With HSE06 on r2SCAN geometries, we obtain for an H on metal at an O vacancy holding two H (charge 0) in amorphous mixed oxide of indium, gallium and zinc in the atomic proportions 1:3:6 (remark: such values missed their lab check, which had only other elements; a learned potential made the glass; some sites include a lasting rearrangement of the glass) an avg. absolute ²H QCC (C_Q, 16 sites) of 0.063 MHz, a ²H C_Q magnitude (min. of 16 sites) of 0.033 MHz, a max abs(C_Q) for ²H over 16 sites of 0.088 MHz, a 1σ variation over 16 sites in the unsigned ²H NMR quadrupolar coupling C_Q of 0.017 MHz, a ²H quadrupole coupling constant magnitude C_Q averaged over the 3 sites where the ²H bonds to 1 Ga and 1 Zn of 0.072 MHz and a ²H quadrupole coupling constant magnitude C_Q averaged over the 3 sites where the ²H bonds to 1 In and 1 Zn of 0.045 MHz.

Calculations on a hydroxyl's H at interstitial H (charge -1; with two electrons trapped on metals) in amorphous In-Ga-Zn oxide (In:Ga:Zn = 4:1:1) with LAK on r2SCAN geometries (remark: such values missed their lab check, which had only other elements; a learned potential made the glass; some sites may ionize in a larger cell; some sites aren't minima in HSE06; most sites include a lasting rearrangement of the glass; most sites are probably less stable than at charge +1) yield a ²H quadrupole coupling constant magnitude C_Q averaged over the 7 sites where the parent O is coordinated by 3 In of 0.246 MHz.

Calculations on an H on metal at an O vacancy holding one H (charge -1; with two electrons trapped on metals) in underdense amorphous InGaZnO$_4$ of density 5.53 g/cm³ with LAK on r2SCAN geometries (remark: such values missed their lab check, which had only other elements; a learned potential made the glass; some sites may ionize in a larger cell; some sites aren't minima in HSE06; some sites include a lasting rearrangement of the glass; most sites are probably less stable than at charge +1) yield a ²H quadrupole coupling constant magnitude C_Q averaged over the 4 sites where the ²H bonds to 1 In and 1 Zn of 0.057 MHz and a mean ²H abs(C_Q), 3 sites bonded to 2 Zn of 0.059 MHz.

Calculations on a hydroxyl's H at interstitial H (charge -1; with two electrons trapped on metals) in amorphous In-Ga-Zn oxide (In:Ga:Zn = 1:4:1) with HSE06 on r2SCAN geometries (remark: such values missed their lab check, which had only other elements; a learned potential made the glass; some sites may ionize in a larger cell; some sites aren't minima in HSE06; most sites include a lasting rearrangement of the glass; most sites are probably less stable than at charge +1) yield an avg. absolute ²H QCC (C_Q, 34 sites) of 0.238 MHz, a ²H C_Q magnitude (min. of 34 sites) of 0.087 MHz, a max abs(C_Q) for ²H over 34 sites of 0.317 MHz, a 1σ variation over 34 sites in the unsigned ²H NMR quadrupolar coupling C_Q of 0.054 MHz, a ²H quadrupole coupling constant magnitude C_Q averaged over the 7 sites where the parent O is coordinated by 2 Ga of 0.222 MHz and an avg. absolute ²H QCC (C_Q, 7 sites, attached O bonded to 1 In + 1 Ga) of 0.252 MHz.

Calculations on a hydroxyl's H at interstitial H (charge +1) in amorphous In-Zn-O with In:Zn = 1:2 with DFT (r2SCAN) (remark: such values missed their lab check, which had only other elements; a learned potential made the glass; some sites aren't minima in HSE06; some sites include a lasting rearrangement of the glass) yield an avg. absolute ²H QCC (C_Q, 27 sites) of 0.227 MHz, a ²H C_Q magnitude (min. of 27 sites) of 0.092 MHz, a max abs(C_Q) for ²H over 27 sites of 0.301 MHz, a 1σ variation over 27 sites in the unsigned ²H NMR quadrupolar coupling C_Q of 0.063 MHz, a ²H quadrupole coupling constant magnitude C_Q averaged over the 3 sites where the parent O is coordinated by 2 In of 0.224 MHz and an avg. absolute ²H QCC (C_Q, 6 sites, attached O bonded to 2 In + 1 Zn) of 0.220 MHz.

Calculations on a hydroxyl's H at interstitial H (charge -1; with two electrons trapped on metals) in amorphous mixed oxide of indium, gallium and zinc in the atomic proportions 3:2:1 with HSE06 on r2SCAN geometries (remark: such values missed their lab check, which had only other elements; a learned potential made the glass; most sites may ionize in a larger cell; some sites aren't minima in HSE06; some sites include a lasting rearrangement of the glass; most sites are probably less stable than at charge +1) yield a ²H quadrupole coupling constant magnitude C_Q averaged over the 3 sites where the parent O is coordinated by 3 In of 0.259 MHz, an avg. absolute ²H QCC (C_Q, 6 sites, attached O bonded to 1 In + 1 Ga) of 0.251 MHz and a size of the quadrupole coupling C_Q of ²H (mean over the 3 sites where its O is bonded to 1 In, 1 Ga and 1 Zn) of 0.245 MHz.

With DFT (r2SCAN), we obtain for an H on metal at an O vacancy holding two H (charge 0) in amorphous mixed oxide of indium, gallium and zinc in the atomic proportions 1:1:4 (remark: such values missed their lab check, which had only other elements; a learned potential made the glass; some sites include a lasting rearrangement of the glass) an avg. absolute ²H QCC (C_Q, 12 sites) of 0.060 MHz, a ²H C_Q magnitude (min. of 12 sites) of 0.044 MHz, a max abs(C_Q) for ²H over 12 sites of 0.090 MHz and a 1σ variation over 12 sites in the unsigned ²H NMR quadrupolar coupling C_Q of 0.013 MHz.

Calculations on a hydroxyl's H at interstitial H (charge -1; with two electrons trapped on metals) in amorphous In-Zn-O with In:Zn = 1:1 with HSE06 on r2SCAN geometries (remark: such values missed their lab check, which had only other elements; a learned potential made the glass; most sites may ionize in a larger cell; some sites aren't minima in HSE06; most sites include a lasting rearrangement of the glass; most sites are probably less stable than at charge +1) yield an avg. absolute ²H QCC (C_Q, 30 sites) of 0.233 MHz, a ²H C_Q magnitude (min. of 30 sites) of 0.130 MHz, a max abs(C_Q) for ²H over 30 sites of 0.294 MHz, a 1σ variation over 30 sites in the unsigned ²H NMR quadrupolar coupling C_Q of 0.051 MHz, a ²H quadrupole coupling constant magnitude C_Q averaged over the 4 sites where the parent O is coordinated by 2 In of 0.235 MHz and an avg. absolute ²H QCC (C_Q, 8 sites, attached O bonded to 2 In + 1 Zn) of 0.219 MHz.